Simulation summary

V_O near the a-SiO₂/a-InGaZnO₄ interface, model 2, z = 6.6 Å into a-InGaZnO₄ (z = 0 at interface 1), bonding neighbors: 3 Ga, 1 In; HSE (remark: one site in one model); net spin moment of the cell at charge +2 0.00 μB; shortest Ga–In separation across the vacancy, charge state +2 3.58 Å
silicon (100) surface, 2×1 dimer reconstruction, with one hydrogen atom on each dimer atom, full inhibitor layer of acetylacetone (enol) (bound by Hacac + H* → C5H7O2* + H2), surface cell area 1.18 nm², 3.4 molecules nm⁻²; r2SCAN+rVV10 (remark: this layer may not form); slab HOMO energy vs. vacuum -3.76 eV; slab CBM position on the absolute (vacuum) energy scale -2.22 eV